First-principles data

Formula  Symmetry  System  Method  Result
CoZnTi₂O₆ (cobalt zinc titanium oxide)  P1  -  PBE+U  maximum atom-resolved spin moment 2.720 Bohr magnetons
Ba₂ZrPbO₆ (barium zirconium lead oxide)  Fm3̄m  -1% biaxial strain in the (111) plane  MACE-MPA-0 (machine-learned potential)  atomic volume 15.7 Å3/atom